{"formula": "K2VCl6", "sg": "Immm", "xc": "r2SCAN+U+rVV10", "300 K effective density of valence-band states N_V [cm⁻³]": 7.4e+19, "E(VB) − E(VB−1) in the spin channel of the valence-band maximum [eV]": 0.26, "absolute VBM↑–VBM↓ separation [eV]": 0.36}
{"formula": "SrPd2Bi2", "sg": "P21/m", "xc": "r2SCAN+rVV10", "principal component of the electric field gradient at the strontium site [×10²¹ V/m²]": 1.75, "EFG asymmetry (Sr)": 0.59, "magnitude of the Sr quadrupole coupling constant [MHz]": 12.9, "maximum strontium nuclear quadrupole resonance (NQR) frequency [MHz]": 2.09}